Relaxed structures from a DFT study of the reaction HCOOH* → COOH* + H* on Ru(10-15) precovered with 5.9 C2H5 per nm²

They can include metastable forms and reference structures, such as a clean host or a free molecule. Learned potentials proposed many of the starting structures, and made any amorphous part.

A slab (C16H40Ru80), relaxed in rev-vdW-DF2 with the first 40 atoms held:
136
Lattice="12.5651 0 0 -1.1695 10.7792 0 0 0 25" pbc="T T F"
Ru 6.883 0.747 6
Ru 6.591 3.442 6
Ru 6.299 6.136 6
Ru 6.006 8.831 6
Ru 0.308 0.034 6.134
Ru 0.016 2.728 6.134
Ru -0.276 5.423 6.134
Ru -0.569 8.118 6.134
Ru 4.544 1.856 6.803
Ru 4.252 4.551 6.803
Ru 3.96 7.246 6.803
Ru 3.667 9.941 6.803
Ru 10.535 1.143 6.937
Ru 10.242 3.838 6.937
Ru 9.95 6.533 6.937
Ru 9.657 9.227 6.937
Ru 2.498 0.271 7.607
Ru 2.205 2.966 7.607
Ru 1.913 5.661 7.607
Ru 1.621 8.355 7.607
Ru 8.196 2.252 7.741
Ru 7.903 4.947 7.741
Ru 7.611 7.642 7.741
Ru 7.318 10.337 7.741
Ru 0.159 1.381 8.411
Ru -0.134 4.075 8.411
Ru -0.426 6.77 8.411
Ru -0.718 9.465 8.411
Ru 6.149 0.667 8.544
Ru 5.857 3.362 8.544
Ru 5.564 6.057 8.544
Ru 5.272 8.752 8.544
Ru 10.385 2.49 9.214
Ru 10.092 5.185 9.214
Ru 9.8 7.88 9.214
Ru 9.508 10.574 9.214
Ru 3.81 1.777 9.348
Ru 3.518 4.471 9.348
Ru 3.225 7.166 9.348
Ru 2.933 9.861 9.348
Ru 8.354 0.901 10.001
Ru 8.045 3.602 10.011
Ru 7.757 6.289 10.002
Ru 7.456 9.001 10.018
Ru 1.774 0.198 10.118
Ru 1.472 2.881 10.116
Ru 1.19 5.585 10.121
Ru 0.896 8.276 10.117
Ru 6.002 2.026 10.774
Ru 5.69 4.685 10.809
Ru 5.402 7.414 10.787
Ru 5.111 10.106 10.765
Ru 11.976 1.318 10.91
Ru 11.674 4.007 10.938
Ru 11.107 9.394 10.937
Ru 11.387 6.667 10.974
Ru 3.613 3.106 11.6
Ru 3.362 5.791 11.633
Ru 3.065 8.505 11.615
Ru 3.947 0.431 11.672
Ru 9.631 2.407 11.687
Ru 9.332 5.068 11.711
Ru 9.038 7.813 11.716
Ru 8.767 10.508 11.716
Ru 1.544 1.513 12.332
Ru 1.309 4.193 12.302
Ru 0.727 9.63 12.301
Ru 0.984 6.93 12.36
Ru 7.593 0.834 12.463
Ru 7.256 3.529 12.472
Ru 6.949 6.207 12.453
Ru 6.72 8.838 12.48
Ru 11.86 2.647 13.11
Ru 11.329 8.12 13.109
Ru 11.051 10.681 13.13
Ru 11.668 5.321 13.19
Ru 5.351 1.854 13.319
Ru 4.68 7.299 13.295
Ru 4.389 10.01 13.306
Ru 5.037 4.606 13.354
H 9.11 7.847 13.756
C 7.968 7.851 13.949
H 7.809 6.743 14.189
H 1.36 6.851 14.236
H 7.885 0.795 14.287
C 6.75 0.838 14.637
H 10.08 2.658 14.569
C 0.536 6.127 14.611
H 3.175 7.656 14.606
H 2.424 9.193 14.589
H 2.443 1.777 14.662
H 3.827 3.811 14.716
H 1.86 4.384 14.766
H 9.539 4.984 14.75
C 3.422 8.751 14.789
H 5.401 10.483 14.836
C 4.356 2.826 14.942
C 10.595 4.747 14.961
H 5.502 6.946 14.981
H 11.027 8.531 15.045
C 11.101 9.68 15.01
C 5.31 5.814 15.123
H 11.816 2.885 15.164
C 10.74 3.262 15.237
H 8.04 9.659 15.164
H -0.025 6.789 15.295
C 7.801 8.593 15.286
C 3.224 1.919 15.433
C 1.302 5.079 15.419
H 10.115 9.973 15.415
H 7.424 5.338 15.56
H 6.764 8.528 15.645
H 0.643 9.79 15.577
H 3.594 0.917 15.698
H 4.359 5.759 15.683
H 5.045 3.032 15.77
H 10.937 5.356 15.813
H 7.316 2.431 16.001
H 0.615 4.471 16.028
C -0.343 10.082 15.967
H 0.843 0.393 16.114
C 6.963 1.391 16.054
C 6.45 5.404 16.066
H 2.034 5.545 16.108
H 8.46 8.174 16.068
H 2.732 2.348 16.328
H 10.477 2.949 16.267
C 3.818 8.934 16.253
H 6.242 4.415 16.499
H 4.832 8.568 16.476
H 3.781 9.995 16.544
H 7.714 0.802 16.609
H 6.028 1.371 16.633
H 6.548 6.109 16.912
H 3.123 8.395 16.922
H -0.465 9.612 16.961
